Compound	Symmetry	experimental value	Method	Remark	Total magnetic moment per atom [μB/atom]
hexagonal Ni2 Sb1 Te1	No. 187	-	r2SCAN+rVV10	-	0.00
B2 NiGa	Pm-3m	-	revTPSS	-	0.00
orthorhombic Ba1 P3 Pd5	No. 63	-	r2SCAN	-	0.00
monoclinic Al1 Se3 Y1	No. 6	-	HSE06	-	0.00
monoclinic Al1 La2 O6 V1	No. 14	-	r2SCAN+U	-	0.00
orthorhombic Al1 In1 Mn1 S4	No. 62	-	r2SCAN	-	0.00
monoclinic Cu2 Se2 Sn1 Te2 Zn1	No. 5	-	HSE06	-	0.00
antiperovskite Mn3InN	No. 221	saturation moment per atom = 0.618 μB (perovskite, ferromagnetic, per Mn atom)	r2SCAN	-	0.70
HfTi5N5	Cm	-	r2SCAN	-	0.00
tetragonal Dy1 Pt2 Si2	No. 129	-	r2SCAN	4f moments left out	0.00
Mg2Ga2S5	P-3m1	-	r2SCAN+rVV10	-	0.00
triclinic N3 Sr1 W1	No. 1	-	r2SCAN+rVV10	-	0.00
InVO2(SeO3)2	Pm	-	r2SCAN+rVV10	-	0.00
CrAl7	Fm-3m	-	r2SCAN	-	0.44
TaNbO4	C2/m	-	HSE06	-	0.00
orthorhombic O4 Ta1 Tl3	No. 44	-	r2SCAN	-	0.00
monoclinic Ba2 Cu2 Se5 Th1	No. 12	-	r2SCAN+rVV10	-	0.00
PbBAsO5	P31	-	HSE06	-	0.00
monoclinic Ba2 I2 O2 Zn1	No. 12	-	HSEsol	-	0.00
Sc4CoNi2	R-3m	-	revTPSS	-	0.00
monoclinic O9 Ta3 Y1	No. 11	-	MS2	-	0.00
trigonal B1 Br1 O3 Pb2	No. 150	-	HSE06	-	0.00
monoclinic S2 Te4 Zr3	No. 12	-	rev-vdW-DF2	-	0.00
orthorhombic S2 Sc2 Se1	No. 71	-	HSE06	-	0.00
T′-lanthanum copper oxide	No. 139	-	r2SCAN	-	0.00
monoclinic Ca2 Fe1 O6 Ta1	No. 11	-	r2SCAN	-	0.00
triclinic Ca2 Cr5 La8 O30 Ti5	No. 2	-	r2SCAN+U	-	0.00
trirutile cobalt(II) antimonate	-	-	r2SCAN+U	-	0.00
tetragonal Au2 Cd1 O4	No. 141	-	r2SCAN+U	-	0.00
hexagonal La5 Sn3	No. 193	-	r2SCAN+rVV10	-	0.36
monoclinic N3 Sc2 Zr2	No. 12	-	r2SCAN	-	0.00
cubic As1 Ga4 Sb3	No. 215	-	r2SCAN+rVV10	-	0.00